Crystal; Space group; Method; Result
Ta2CuCS2; P3m1, #156; GGA-PBEsol; "c33 321.7 GPa; c44 70.40 GPa; Drude plasma energy ħω_p averaged over directions 4.170 eV; in-plane Drude plasma frequency 4.945 eV; c-axis Drude plasma frequency 1.804 eV; mean ρ_0 × λ over crystal directions 18.92 10⁻¹⁶ Ω m²"
Cs2HgSiSe4; I-42m; HISS; "c33 85.98 GPa; c44 4.13 GPa; Poisson's ratio (Voigt–Reuss–Hill average) 0.320; longitudinal wave speed c_L in a polycrystal 2.522 km/s; polycrystalline transverse sound velocity 1.298 km/s; Θ_D (elastic) 135.7 K"
LaRuIrGa2; I-4m2; HSE; "c33 172.5 GPa; c44 27.05 GPa; Poisson's ratio (Voigt–Reuss–Hill average) 0.330; longitudinal wave speed c_L in a polycrystal 4.249 km/s; polycrystalline transverse sound velocity 2.139 km/s; Θ_D (elastic) 268.5 K"
silver copper chloride (AgCuCl6); R-3, #148; DFT-LDA; "c33 64.18 GPa; c44 9.27 GPa; Poisson's ratio (Voigt–Reuss–Hill average) 0.403; longitudinal wave speed c_L in a polycrystal 3.355 km/s; polycrystalline transverse sound velocity 1.351 km/s; Θ_D (elastic) 167.5 K"
intermetallic FeCoNi; I4mm, #107; r²SCAN; "c33 297.5 GPa; c44 71.87 GPa; maximum spin magnetic moment on a single atom 2.951 Bohr magnetons"
intermetallic Hf2TiRh9; P-3m1, #164; HSE; "c33 483.2 GPa; c44 125.4 GPa; Poisson's ratio (Voigt–Reuss–Hill average) 0.262; longitudinal wave speed c_L in a polycrystal 5.875 km/s; polycrystalline transverse sound velocity 3.337 km/s; Θ_D (elastic) 452.9 K"
intermetallic LaRu; P6_3/mmc, #194; HSEsol; "c33 250.3 GPa; c44 17.93 GPa; Poisson's ratio (Voigt–Reuss–Hill average) 0.374; longitudinal wave speed c_L in a polycrystal 4.068 km/s; polycrystalline transverse sound velocity 1.825 km/s; Θ_D (elastic) 210.6 K"
hafnium gallium aluminum nitride (Hf4GaAlN2); P-6m2, #187; GGA-PBEsol; "c33 269.7 GPa; c44 126.6 GPa; Poisson's ratio (Voigt–Reuss–Hill average) 0.230; longitudinal wave speed c_L in a polycrystal 5.251 km/s; polycrystalline transverse sound velocity 3.111 km/s; Θ_D (elastic) 413.5 K"
platinum cobalt silicide (PtCoSi); P4/nmm, #129; GGA-PBEsol; "c33 376.2 GPa; c44 53.02 GPa; Drude plasma energy ħω_p averaged over directions 3.885 eV; in-plane Drude plasma frequency 3.848 eV; c-axis Drude plasma frequency 3.959 eV; mean ρ_0 × λ over crystal directions 10.69 10⁻¹⁶ Ω m²"
intermetallic Ru2Ir3Ag; P4/mmm, #123; HSE; "c33 389.8 GPa; c44 136.9 GPa; Poisson's ratio (Voigt–Reuss–Hill average) 0.261; longitudinal wave speed c_L in a polycrystal 5.362 km/s; polycrystalline transverse sound velocity 3.052 km/s; Θ_D (elastic) 416.4 K"
intermetallic CaNi3In2; P6/mmm, #191; GGA-PBEsol; "c33 231.8 GPa; c44 57.61 GPa; Drude plasma energy ħω_p averaged over directions 4.503 eV; in-plane Drude plasma frequency 2.711 eV; c-axis Drude plasma frequency 6.792 eV; mean ρ_0 × λ over crystal directions 15.41 10⁻¹⁶ Ω m²"
InGa2N2As; P3m1; GGA-PBEsol; "c33 219.6 GPa; c44 34.99 GPa; Poisson's ratio (Voigt–Reuss–Hill average) 0.327; Vickers hardness (empirical model) 6.446 GPa; longitudinal wave speed c_L in a polycrystal 5.205 km/s; polycrystalline transverse sound velocity 2.641 km/s"